[PBE+D3(BJ)] gallium(II) selenide (GaSe) (space group P-6m2, #187): conduction-band effective mass = 0.11 m₀ [observed: GaSe (phase not stated): electron mass 1.6 m_e (along c, indirect-gap conduction band minimum)]
[PBEsol] ilmenite-type MnNiO3 (space group R-3), -2.4% biaxial strain in the (11-20) plane: εzz (z normal to the (11-20) plane) = 2.000 %
[PBE] SnS2, sheet (remark: without LO-TO splitting): highest Γ-point phonon frequency = 345 cm⁻¹
[WC] Ni3Cu3Sn2 (space group Pmm2): DOS near EF (about ±0.2 eV) = 0.546 states/eV per atom
[PBE] Mo2Cr21B6 (space group Fm-3m, #225): calculated E_CBM − E_VBM over the mesh k-points only (may exceed the true Eg, taken as 0 if below 0.1 eV) = 0.00 eV
[PBEsol] Al2PAs (space group R3m, #160): V/N = 21.7 Å³/atom
[LDA] SnBi4Te7 (space group P-3m1, #164) (remark: doubtful: the gap is so narrow that the bands may be inverted): hole effective mass (harmonic mean over directions) = 0.075 m₀
[PBEsol] cotunnite-type calcium hydride: hole effective mass (harmonic mean over directions) = 1.698 m₀